| formula | case | functional | remark | E_TS(covered) − E_TS(clean), both relative to the gas phase [eV] |
|---|---|---|---|---|
| decomposition of adsorbed Ir(acac)3 to adsorbed Ir(acac)2 and adsorbed acetylacetonate on the iridium (111) surface precovered with 7.4 silicon atoms per square nanometer | 1.61 nm² cell, acac: acetylacetonate | optB88-vdW//rev-vdW-DF2 | the same calculation in rev-vdW-DF2 missed its lab check on clean surfaces' barriers; the clean surface was searched harder than the layer; DFT didn't follow the whole path; the clean surface's value is doubtful | 0.05 |
| reaction Rh(acac)(cod)* → Rh(acac)* + cod* on Rh(111) precovered with 7.6 O per nm² | 1.57 nm² cell, acac: acetylacetonate, cod: 1,5-cyclooctadiene | RPBE//rev-vdW-DF2 | the layer has a lower arrangement that the search missed; the layer rearranges into a higher form than its reference, and a lower one may exist; the search may have missed a lower arrangement of the layer; the clean surface's value is doubtful; only an estimate, as no saddle converged | -0.30 |
| reaction N2H4* → 2 NH2* on Ru(0001) precovered with 3.1 Me-amd per nm² | 1.59 nm² cell, Me-amd: N,N'-dimethylacetamidinate | r2SCAN+rVV10//rev-vdW-DF2 | the same calculation in rev-vdW-DF2 missed its lab check on clean surfaces' barriers; the clean surface's cell may differ in width | 1.17 |
| dissociation of adsorbed HCl into adsorbed Cl and H on the Si-terminated NbSi₂(10-12) surface precovered with 13.7 F per nm² | simulation cell of 1.53 nm² in the surface plane | r2SCAN+rVV10//rev-vdW-DF2 | the same calculation in rev-vdW-DF2 missed its lab check on clean surfaces' barriers; the surface itself rearranges; the layer rearranges into a higher form than its reference, and a lower one may exist; may include a further rebuilding of the surface; the clean surface was searched harder than the layer; the clean surface's value is doubtful | 0.27 |
| the reaction Ru(acac)3* → Ru(acac)2* + acac* on Al-terminated RuAl(100) precovered with 22.3 Ru per nm² | 1.61 nm² cell, acac: acetylacetonate | optB88-vdW//rev-vdW-DF2 | the same calculation in rev-vdW-DF2 missed its lab check on clean surfaces' barriers; the barrier may be too high, as the path starts above the reactants' lowest state; the search may have missed a lower arrangement of the layer; the clean surface's value is doubtful; only an estimate, as no saddle converged; it binds differently on the clean surface | -3.43 |
| elementary step N₂H₄* → 2 NH₂* on an Mo(110) slab with 2.3 EtCp/nm² precoverage | simulation cell of 1.75 nm² in the surface plane | optB88-vdW//rev-vdW-DF2 | the same calculation in rev-vdW-DF2 missed its lab check on clean surfaces' barriers; the clean surface's cell may differ in width | 0.76 |
| SiHCl₃* → SiCl₃* + H* step on Si-terminated t-MoSi₂(112) at a CO precoverage of 8.1 nm⁻² | simulation cell of 1.24 nm² in the surface plane | r2SCAN+rVV10//rev-vdW-DF2 | the same calculation in rev-vdW-DF2 missed its lab check on clean surfaces' barriers; the layer has a lower arrangement that the search missed; the surface itself rearranges; counts from the reactant's rearranged layer; the top may be too high, as its layer is in a higher form than the reactant's; may include a further rebuilding of the surface; only an estimate, as no saddle converged | 0.20 |
| reaction Si2Cl6* → 2 SiCl3* on Ni/Si-terminated NiSi(111) precovered with 1.9 dmap per nm² | 1.54 nm² cell, dmap: 1-dimethylamino-2-propoxide | RPBE//rev-vdW-DF2 | the layer has a lower arrangement that the search missed; only an estimate, as no saddle converged; the clean surface's cell may differ in width; the clean surface's value is doubtful | 1.32 |